[transition-state theory on rev-vdW-DF2//r²SCAN+rVV10] amorphous HfO2 with 6.7 F per nm², reaction [C6H6N]H* + Ru(EtCp)2 → [C6H6N]Ru(EtCp)* + EtCpH (Ru(EtCp)2 = bis(ethylcyclopentadienyl)ruthenium) at a full inhibitor layer of aniline (bound by aniline → aniline*; 3.3 per nm²), 1.19 nm² cell, gas at 10 Pa (remark: not checked against measurements; a higher saddle may lie on the way; a spectator ligand has slipped on or left its metal; one patch of a glass that a learned potential made; the slab has a lower form; with estimated vibrations): Arrhenius activation energy of the surface reaction starting from the adsorbed state at 250 °C = 4.23 eV, log10 of the forward rate constant from the adsorbed state (s⁻¹) at 250 °C = -27.4, log10(k_−1/s⁻¹) for the reverse step at 250 °C = 5.6, base-10 logarithm of the reactive sticking coefficient, 250 °C = -39.5